Simulation summary

Crystal; Symmetry; System; Theory; Remark; Result
a-In–Ga–Zn–O with cation ratio In:Ga:Zn = 2:2:1; -; "Ga atom (bonded to 5 O; 3.58 Å from the defect) at interstitial H (charge -1; as a hydroxyl; nearest metals Ga at 2.4 Å, In at 2.6 Å, In at 2.7 Å, In at 3.2 Å and In at 3.2 Å)"; r2SCAN; "such values missed their lab check; a learned potential made the glass; metals trap two of the electrons, and in HSE06 such forms are almost never as stable as charge +1; includes a lasting rearrangement of the glass"; "⁷¹Ga C_Q 8.4 MHz; electric field gradient asymmetry parameter 0.75"
β-phase Si3N4 (0001) surface with areal densities of 6.0 NH2/nm² and 6.0 NH/nm²; -; "band of the twist of CH2 bonded to C and Si (mixed with the rock of CH3 bonded to C; the higher in wavenumber of 2 such; one mode per cell) at the reacting site after the step N-H* + Si(nPr)Cl3 → N-Si(nPr)Cl2* + HCl, 1.5 nm² surface cell"; rev-vdW-DF2; "such values missed their lab check in r2SCAN+rVV10; the product may have lower forms"; ω_harm 1193 cm⁻¹
gaseous RhO(OH); -; name: hydroxooxorhodium; binary-encounter-Bethe (BEB) theory on Hartree-Fock orbitals with an ωB97M-V threshold; "not checked against measurements; Hartree-Fock's electronic state may differ from DFT's"; "total electron-impact ionization cross section at 70 eV 7.58 Å²; total electron-impact ionization cross section at 100 eV 7.79 Å²; total electron-impact ionization cross section at 200 eV 6.77 Å²; total electron-impact ionization cross section at 500 eV 4.30 Å²; total electron-impact ionization cross section at 1000 eV 2.69 Å²"
pre-reaction complex for the gas-phase abstraction reaction IrH(CO)4 + CH3 → Ir(CO)4 + CH4; -; 2S+1 = 2; ωB97X-D3(BJ); -; "Ir-H bond length (bond that breaks during the reaction) 1.62 angstrom; iridium-hydrogen bond order from Mayer analysis for the bond that the reaction breaks 0.76; C–H separation for the bond created by the reaction 3.76 angstrom; MBO of the C–H bond that forms in the reaction 0.00"
methylated a-SiO2 representing SiOCH, with surface densities of 2.8 nm⁻² for Si-CH3 and 1.4 nm⁻² for OH; -; "NH3 adsorbed on a full inhibitor layer of bis(dimethylamino)dimethylsilane (bound by SiMe2(NMe2)2 + H* → SiC4H12N* + C2H7N; 0.7 per nm²), 1.45 nm² supercell, gas pressure 10 Pa"; transition-state theory on optB88-vdW//r²SCAN+rVV10; "r2SCAN+rVV10 missed its lab check on layers' densities and losses; one patch of a glass that a learned potential made; the slab may have a lower form"; log10 of the equilibrium fractional coverage of the molecular (non-dissociated) precursor state at 250 °C, ignoring its reactions -6.4
a parallel bilayer of MoSe2 in AbA BcB stacking; -; sites lettered from the bottom, anions in capitals, doped by two symmetric gates, carriers at 300 K, atoms held fixed, steps are vacuum above minus below, each extrapolated to the plane midway between the outermost atoms; rev-vdW-DF2; the same calculation in r2SCAN+rVV10 missed its lab check; "ΔV at nh = 3×10¹³ cm⁻² -41.6 mV; ΔV at nh = 1×10¹³ cm⁻² -50.0 mV; ΔV at nh = 0.3×10¹³ cm⁻² -53.2 mV; potential step at charge neutrality -54.6 mV; out-of-plane potential step at electron sheet concentration ns = 0.3×10¹³ cm⁻² -50.9 mV; out-of-plane potential step at electron sheet concentration ns = 1×10¹³ cm⁻² -43.1 mV"
w-AlN:B with B at 8.33% of cation sites; -; (0001) thin film, in-plane biaxial strain -2%, one Al44B4N48 quasirandom supercell, homogeneous ferroelectric switching along the path through the planar h-BN-like configuration; r2SCAN; -; spontaneous polarization Ps (half the switched charge along c) 147.9 μC cm⁻²
a-In–Ga–Zn–O with cation ratio In:Ga:Zn = 3:2:1; -; "O atom (of a hydroxyl; neighbours Ga at 2.05 Å (which has 6 O), In at 2.26 Å (5 O), In at 2.54 Å (5 O); H at 0.984 Å; 0.98 Å from the defect) at interstitial H (charge +1; as a hydroxyl; nearest metals Ga at 2.4 Å, In at 2.6 Å, Zn at 2.6 Å, Ga at 2.8 Å and In at 3.1 Å)"; LAK on r²SCAN geometries; "such values missed their lab check; a learned potential made the glass"; "¹⁷O quadrupole coupling constant (C_Q) -5.52 MHz; electric field gradient asymmetry parameter 0.53"
R3m InGaZnO4 with 6.25% of the O atoms replaced by F (3.1×10²¹ cm⁻³); -; crystal with Ga and Zn in separate layers, periodic array of neutral dopants, site beside 1 Ga and 3 Zn, at the undoped r2SCAN lattice, site symmetry 3m, no spin-orbit coupling; HSE06 on r²SCAN geometries; "this method missed its lab check; another form is close in energy, and other methods may prefer it"; computed energy gap change due to doping, between the band edges of host character -0.166 eV
H2O adsorbed on bare Pt(111); -; coverage 0.94 per nm², intact; rev-vdW-DF2; -; min. d(O–Pt), adsorbate O to surface Pt 2.38 angstrom
the aqueous equilibrium [CrO2(O2)(H2O)] ⇌ [CrO2(O2)(OH)]⁻ + H⁺; -; ligand, in any protonation state: peroxide; ωB97M-V/SMD//B3LYP-D4 with 12 explicit outer waters plus a DLPNO-CCSD(T) correction found without them; "the same calculation in ωB97M-V/SMD missed its lab check; the method's mean absolute error on like measurements is 1.9 log units; a large T1 diagnostic"; −log₁₀ Ka (T = 25 °C) 4.2
monoclinic HfO2(-111) hydroxylated to 2.3 bridged and 2.3 terminal OH groups/nm²; -; "Hf atom (in C2H7HfO3; bonded to 3 O, and to 2 O of the surface) of the adsorbed product of the step O-Hf(OMe)3* + H2O → O-Hf(OH)(OMe)2* + MeOH (earlier: Hf(OMe)4 monomer binds at O-H and loses OMe as MeOH), surface coverage 0.76 nm⁻²"; PBEsol ΔSCF on r²SCAN+rVV10 geometries; "its lab check passed, but had no case like this; the product may have lower forms; less sure for a transition metal in a compound"; ΔEB(Hf 4f7/2) relative to the substrate line 0.17 eV
rutile phase of TiO2; -; film orientation: (111), biaxial strain: -2%, space group: Cm, No. 8; PBEsol; "not checked against measurements; its symmetry isn't settled"; "lowest non-acoustic phonon frequency at the gamma point (24-atom cell, LO-TO splitting omitted) 11 cm⁻¹; highest optical phonon frequency at q = 0 (24-atom cell, no non-analytical correction) 830 cm⁻¹"
the aqueous cleavage of the In-P bond of In(OH)2(H2O)-PH2 (a cluster model of InP) by water; -; 1 further explicit water, in pure water, hydrolysis; ωB97M-V/SMD//B3LYP-D4; "this method missed its lab check; includes the metal's uptake of water; the metal may hold too few waters"; "electronic energy change on forming the reactant complex from the isolated reactants -53.8 kJ mol⁻¹; electronic energy of the first transition state relative to the separated reactants (3 H transfers) 62.9 kJ/mol; electronic energy of the intermediate relative to the separated reactants (with the bond whole and no new group other than water on the metal) -3.8 kJ/mol; second-step (In–P bond scission) transition-state electronic energy relative to the reactants at infinite separation 10.7 kJ mol⁻¹; electronic energy of the post-reactive complex measured from the reactants at infinite separation 8.0 kJ mol⁻¹"
lithium iridium boride (LiIrB); Fddd; structure optimized with r2SCAN, axes chosen so that c > b > a; r²SCAN + SOC + Boltzmann transport with a constant mean free path; not checked against measurements; "orbital MR (B ⊥ I, Bλ = 100 T nm, three-axis average) 1.1 %; orbital MR (B ⊥ I, Bλ = 1000 T nm, three-axis average) 47 %; longitudinal orbital MR ratio [ρ(B) − ρ(0)]/ρ(0) at Bℓ = 100 T nm, three-axis mean 0.28 %; longitudinal orbital MR ratio [ρ(B) − ρ(0)]/ρ(0) at Bℓ = 1000 T nm, three-axis mean 6.0 %"
amorphous InGaZnO4 cooled from the melt at 3 K/ps; -; "O atom (bonded to 2 In, 1 Ga and 1 Zn; 2.70 Å from the defect) at an O vacancy holding one H (charge -1; as H on metal; the missing O was bonded to 2 Ga and 1 Zn; nearest metals Zn at 1.4 Å, Ga at 1.4 Å, Ga at 2.0 Å, Zn at 3.4 Å and Zn at 3.7 Å)"; r2SCAN; "such values missed their lab check; a learned potential made the glass; it may ionize in a larger cell; metals trap two of the electrons, and in HSE06 such forms are almost never as stable as charge +1"; "¹⁷O quadrupole coupling constant (C_Q) 2.51 MHz; electric field gradient asymmetry parameter 0.67"
amorphous oxide of Ga and Zn in the atomic ratio 2:1; -; "Ga atom (neighbours O at 1.86, 1.97, 1.99 and 1.99 Å; H at 1.62 Å; nearest metal Ga at 2.69 Å; 1.62 Å from the defect) at an O vacancy holding one H (charge -1; as H on metal; the missing O was bonded to 3 Ga; nearest metals Ga at 1.8 Å, Ga at 2.4 Å, Ga at 2.5 Å, Ga at 2.6 Å and Zn at 3.0 Å)"; LAK on r²SCAN geometries; "such values missed their lab check; a learned potential made the glass; metals trap two of the electrons, and in HSE06 such forms are almost never as stable as charge +1; the sign means little, as η is near 1"; "⁷¹Ga C_Q -12.6 MHz; electric field gradient asymmetry parameter 0.99"
adsorbed TiNCl on N/Ti-terminated TiN(100); -; -; rev-vdW-DF2; -; "net Bader charge of the adsorbate -0.54 e; Δφ on adsorption at 1.07 nm² per adsorbate 0.89 eV; maximum harmonic vibrational wavenumber of the adsorbate 757 cm⁻¹"
AlH2F* → AlHF* + H* on Al/Ir-terminated IrAl(110); -; -; harmonic transition-state theory on optB88-vdW//rev-vdW-DF2; the same calculation in rev-vdW-DF2 missed its lab check on barriers; log10 of the reactive sticking coefficient at 300 °C 0.0
H3PO4-assisted hydrolysis of the Si–N bond in the silicon nitride cluster model Si(NH2)2(OH)-NH2 in aqueous solution; -; associative pathway, 3 additional explicit waters, etchant concentration 1 mol/L; r²SCAN-D4/SMD//B3LYP-D4; "this method missed its lab check; the change with temperature is unreliable; ωB97M-V's Si-N barriers are far below those from measured etch rates"; "log10 k (Eyring, per bond, k in s⁻¹, 80 °C, 1 M etchant) 7.7; log10 k (Eyring, per bond, k in s⁻¹, 160 °C, 1 M etchant) 8.8"
monoclinic (P21/c) HfO2 with Gd on 6.25% of the cation sites, Sc on 6.25% of the cation sites and compensating vacancies on 3.12% of the O sites; -; stress-free, one quasi-random Hf28Gd2Sc2O62 cell; r²SCAN+rVV10; not checked against measurements; "shortest lattice parameter of the pseudocubic cell 5.135 angstrom; intermediate pseudocubic lattice parameter 5.177 angstrom; longest edge of the pseudocubic cell 5.285 angstrom"
a-In–Ga–Zn–O with cation ratio In:Ga:Zn = 2:1:1; -; "In atom (with a share of the trapped electrons; neighbours O at 2.16, 2.18, 2.19, 2.23 and 2.65 Å; nearest metal In at 2.83 Å; 5.0 Å from the defect) at interstitial H (charge -1; as a hydroxyl; nearest metals Zn at 2.3 Å, In at 2.6 Å, In at 2.7 Å, In at 3.0 Å and In at 3.0 Å)"; HSE06 on r²SCAN geometries; "such values missed their lab check, which had only other elements; a learned potential made the glass; it may ionize in a larger cell; metals trap two of the electrons, and in HSE06 such forms are almost never as stable as charge +1; the sign means little, as η is near 1"; "¹¹⁵In quadrupolar coupling constant C_Q 229 MHz; electric field gradient asymmetry parameter 0.92"
O vacancy near the interface of HfO2 on SiO2 on Si(001); -; 1.6 Å into the amorphous HfO2 from interface 2, the first interface of SiO2 with HfO2, at a site bonded to 3 Hf, Fermi level at the VBM of Si, against O2 molecules; HSE06; "one site in one model; not checked against measurements"; "formation energy for a defect charge of +1 4.12 eV; formation energy for a defect charge of -1 7.49 eV"
rutile TiO2 with 1 Al for Ti and 1 F for O in 8 formula units; -; lowest arrangement found, (001) film at +2% biaxial strain, space group Cm, the ideal rutile cell's axes a ≤ b; PBEsol; "not checked against measurements; the cell is polar, so this may be a frozen ferroelectric's response; undoped rutile TiO2 comes out much too soft; includes local shifts around the defects"; ionic polarization P_ion (nominal charges) 11.1 μC cm⁻²